{"compound": "Bi(BF4)F2", "space_group": "Cm, no. 8", "method": "r2SCAN+rVV10", "density ρ [g/cc]": 4.98, "energy relative to the most stable decomposition products [meV atom⁻¹]": 45, "cohesive energy [eV/atom]": 4.59}